Computed values

Crystal  Case  Theory  Remark  Result
zinc-blende GaAs  (As_Ga + C_As) complex, q = -1  r2SCAN meta-GGA  such values missed their lab check, which had only other elements; one k-point can split like atoms by about 0.3 eV  initial-state Ga 2p binding-energy shift from the perfect crystal (one atom 2.5 Å from the defect's centre) -0.16 eV; initial-state Ga 2p binding-energy shift from the perfect crystal (mean over 2 atoms 2.6 Å from the defect's centre) -0.29 eV; initial-state Ga 2p binding-energy shift from the perfect crystal (mean over 3 atoms 4.3 Å from the defect's centre) -0.30 eV
alpha-GaN  (Al_Ga + N_i) complex, q = +3  r2SCAN meta-GGA  such values missed their lab check, which had only other elements  initial-state Ga 2p binding-energy shift from the perfect crystal (mean over 3 atoms 3.2 Å from the defect's centre) 0.97 eV; initial-state Ga 2p binding-energy shift from the perfect crystal (mean over 3 atoms 3.4 Å from the defect's centre) 1.14 eV; initial-state Ga 2p binding-energy shift from the perfect crystal (mean over 3 atoms 3.5 Å from the defect's centre) 1.98 eV
monoclinic Ga2O3  (Al_Ga + Ca_Ga) complex, defect charge -1, Ga site with CN = 6, host d(Ga–O) = 1.94–2.07 Å  r2SCAN meta-GGA  such values missed their lab check, which had only other elements  initial-state Ga 2p binding-energy shift from the perfect crystal (one atom 2.7 Å from the defect's centre) -0.39 eV; initial-state Ga 2p binding-energy shift from the perfect crystal (one atom 4.1 Å from the defect's centre) -0.28 eV; initial-state Ga 2p binding-energy shift from the perfect crystal (one atom 4.5 Å from the defect's centre) -0.29 eV; initial-state Ga 2p binding-energy shift from the perfect crystal (one atom 4.6 Å from the defect's centre) -0.48 eV